When an O vacancy near the interface of SiO2 on Si0.75Ge0.25(110) strained to Si (2.6 Å into the amorphous SiO2 from interface 2, at a site bonded to 2 Si) is calculated with TASK (remark: one site in one model; one charge is only metastable; its rebonding leaves an atom further out short of a bond; the same calculation in HSE06 missed its lab check), the E(+2/0) − E_V, with E_V of Si0.75Ge0.25 is -0.94 eV.
When N on Si's site with added H near the interface of pseudomorphic Si0.75Ge0.25 on Si(001) (0.3 Å from interface 1 on the Si0.75Ge0.25 side) is calculated with HISS (remark: one site in one model; one charge is only metastable; the passivant doesn't stay bonded at the defect; the same calculation in HSE06 missed its lab check), the E(+1/0) − E_V, with E_V of Si0.75Ge0.25 is -0.18 eV and the E(0/-1) − E_V, with E_V of Si0.75Ge0.25 is 1.42 eV.
We ran HSE06 on a near-interface O vacancy in HfO2/SiO2/strained Si0.75Ge0.25(001) (in-plane lattice constant of Si) (1.3 Å into amorphous SiO2 from interface 1, the upper Si0.75Ge0.25(001) face against SiO2, site bonded to 2 Si) (remark: one site in one model; one charge is only metastable; not converged with the cell's size; this method missed its lab check) and found that its E(+2/0) − E_V, with E_V of Si0.75Ge0.25 is -0.52 eV, its (+2/0) charge transition level below the CBM of Si0.75Ge0.25 is 1.44 eV, its Fermi level above the amorphous SiO2 VBM at which charge states +2 and 0 have equal formation energy is 3.60 eV, its E_CBM(a-SiO2) − ε(+2/0) is 3.87 eV, its Fermi level above the amorphous HfO2 VBM at which charge states +2 and 0 have equal formation energy is 2.93 eV and its E_CBM(a-HfO2) − ε(+2/0) is 2.62 eV.